DFT results

Sc2AuSi3 (space group P-6m2)
functional: DFT (PBEsol)
formation energy: -0.65 eV per atom

Ti₅W₄ (space group P3̄m1)
functional: DFT (PBEsol)
formation energy: 0.03 eV per atom

Hf₅C₄O (space group Immm)
functional: hybrid DFT (HSE06)
formation energy: -1.42 eV per atom

Ca2GeO4 (space group Ama2)
functional: PBEsol+D3(BJ)
remark: doubtful: it includes the strain energy of another functional's geometry
formation energy: -2.63 eV per atom

ZrSc₂Pt₃In₃ (space group Amm2)
functional: PET-OMAD-S (machine-learned potential)
formation energy: -0.90 eV per atom

Fe6InSi (space group R-3m)
functional: WC
formation energy: -0.07 eV per atom

MnNi7 (space group I4/mmm)
functional: DFT (PBEsol)
formation energy: -0.04 eV per atom

NaGeSb (space group P63mc)
functional: RPA@r2SCAN
formation energy: -0.24 eV per atom

NiAg₃InBi (space group P3m1)
functional: PET-OMat-S (machine-learned potential)
formation energy: 0.10 eV per atom

Sr₃Cu₂Sn₂ (space group Immm)
functional: DFT (PBEsol)
formation energy: -0.40 eV per atom

Mg₃PdGa₂Al₃ (space group P6̄2m)
functional: DFT (r2SCAN)
formation energy: -0.34 eV per atom

Zr3Se2 (space group I4/mmm)
functional: HSE06+D3(BJ)
formation energy: -1.30 eV per atom

Nb6NiAu (space group Pm-3)
functional: SevenNet-l3i5 (machine-learned potential)
formation energy: -0.05 eV per atom

Na2MgH4 (space group I4/mmm)
functional: DFT (r2SCAN)
formation energy: -0.28 eV per atom

C₃Br₅AuClN (space group P2₁/m)
functional: DFT (LDA)
remark: doubtful: it includes the strain energy of another functional's geometry
formation energy: 0.05 eV per atom

NiAu₅Ag₂ (space group I4/mmm)
functional: hybrid DFT (HSE06)
remark: doubtful: it includes the strain energy of another functional's geometry
formation energy: 0.04 eV per atom